{"formula": "vacuum-separated ZrO2 (010) slab containing 7 cation layers and constructed from the monoclinic structure (space group P21/c)", "case": "bare", "xc": "r²SCAN+rVV10", "remark": "not checked against measurements", "average bond length in cation layer 1 from the surface (averaged over both surfaces) [Å]": 2.092, "average bond length in cation layer 2 from the surface (averaged over both surfaces) [Å]": 2.145, "average bond length in cation layer 3 from the surface (averaged over both surfaces) [Å]": 2.140, "average bond length in cation layer 4 from the surface (averaged over both surfaces) [Å]": 2.143}
{"formula": "free-standing (011) slab of polar orthorhombic (Pca21) Hf0.5Zr0.5O2 with 8 cation layers", "case": "polar axis c, Hf and Zr in alternate planes, with 3 H2O taken up on each face per 37 Å² cell", "xc": "r²SCAN+rVV10", "remark": "not checked against measurements", "mean metal–ligand bond distance ⟨d⟩ in metal layer 1 numbered from the positive polar face [Å]": 2.125, "mean metal–ligand bond distance ⟨d⟩ in metal layer 2 numbered from the positive polar face [Å]": 2.137, "mean metal–ligand bond distance ⟨d⟩ in metal layer 3 numbered from the positive polar face [Å]": 2.129, "mean metal–ligand bond distance ⟨d⟩ in metal layer 4 numbered from the positive polar face [Å]": 2.128, "mean metal–ligand bond distance ⟨d⟩ in metal layer 5 numbered from the positive polar face [Å]": 2.122, "mean metal–ligand bond distance ⟨d⟩ in metal layer 6 numbered from the positive polar face [Å]": 2.132}
{"formula": "a free-standing (001) film of 6 cation layers cut from monoclinic (P21/c) HfO2", "case": "with 1 × (O replaced by 2 Cl) on each face per 26 Å² cell", "xc": "r²SCAN+rVV10", "remark": "not checked against measurements", "average bond length in cation layer 1 from the surface (averaged over both surfaces) [Å]": 2.145, "average bond length in cation layer 2 from the surface (averaged over both surfaces) [Å]": 2.142, "average bond length in cation layer 3 from the surface (averaged over both surfaces) [Å]": 2.126}
{"formula": "10-cation-layer free-standing (11-20) slab of hexagonal wurtzite GaN (P63mc)", "case": "at +2% biaxial strain, bare", "xc": "r²SCAN+rVV10", "remark": "not checked against measurements", "average bond length in cation layer 1 from the surface (averaged over both surfaces) [Å]": 1.874, "average bond length in cation layer 2 from the surface (averaged over both surfaces) [Å]": 1.961, "average bond length in cation layer 3 from the surface (averaged over both surfaces) [Å]": 1.975, "average bond length in cation layer 4 from the surface (averaged over both surfaces) [Å]": 1.966, "average bond length in cation layer 5 from the surface (averaged over both surfaces) [Å]": 1.967}